Task: estimate the r2SCAN+U, by a search for non-collinear orders result for MnFe2O4 (R-3).
Answer: M_tot (noncollinear) 2.42 μB per formula unit

Q: What does r2SCAN meta-GGA give for Er₂Re₄Mn₃B₆ (R-3m)?
A: The bulk modulus B0 is 172 GPa.

Q: What does r2SCAN meta-GGA give for Nb₃Cu (Pm-3n) (remark: the magnetic order is undecided)?
A: The maximum local magnetic moment is 0.10 Bohr magnetons, the μ0M is 0.09 T, the absolute DOS spin polarization at EF is 3 % and the energy change from FM to the most stable non-FM ordering is 1 meV per magnetic atom.

Task: estimate the r2SCAN meta-GGA result for Ti₂RuOs (Fm-3m).
Answer: net magnetization 0.00 Bohr magnetons per atom

Q: What does r2SCAN meta-GGA give for a (001) slab of Ni₄Pd₃Cu (P4mm)?
A: The surface energy is 1.57 J/m².

Task: estimate the r2SCAN meta-GGA result for La₂Fe₃Sn₅ (P-1).
Answer: mass density 7.29 g/cm3 and DOS at the Fermi level 0.49 per eV per atom

Task: estimate the r2SCAN meta-GGA result for AuAlWO₆ (P1).
Answer: formation energy -1.89 eV atom⁻¹

Q: What does r2SCAN meta-GGA give for CoAgGe (Pnma) (remark: the magnetic order is undecided)?
A: The maximum local magnetic moment is 0.33 Bohr magnetons, the μ0M is 0.00 T, the absolute DOS spin polarization at EF is 0.00 % and the energy change from FM to the most stable non-FM ordering is -1 meV per magnetic atom.

Task: estimate the r2SCAN meta-GGA result for ZnMoN₂ (P6₃mc).
Answer: net magnetization 0.00 Bohr magnetons per atom

Q: What does r2SCAN+U give for the (02-21) surface of La2MgGeO6 (R3)?
A: The surface energy is 1.45 J/m².

Q: What does r2SCAN meta-GGA give for ZnHfMoO₆ (P-1)?
A: The volume is 11.5 Å3/atom.

Task: estimate the HSE06 hybrid DFT result for Cr₂Mo₄O₉ (P-3c1).
Answer: net magnetization 0.00 Bohr magnetons per atom